First-principles data

RhCuAl₄ [I422, no. 97], neutral Al_Cu, relative to the pure elements, supercell of 24 atoms by PBEsol (remark: doubtful: it includes the strain energy of another functional's geometry) -> defect formation energy 0.48 eV
Sb₂Se₂Te [R3̄m, no. 166], neutral Sbᵢ, relative to the pure elements, supercell of 35 atoms by PET-OMat-S (machine-learned potential) (remark: doubtful: it includes the strain energy of another functional's geometry) -> defect formation energy 2.56 eV